DFT results

Crystal, Space group, System, Method, M_tot per cell [μB], Largest on-site spin moment [μB]
monoclinic GeO₄Si, No. 5, "O-site N (N(O)) (site 2 of 5), 1 in every 24 substituted", DFT (PBE), 1.001, 0.589